Compound	Space group	Theory	Heat of formation [eV atom⁻¹]
ScAlO₃ perovskite	Pnma, No. 62	DFT (r2SCAN)	-3.6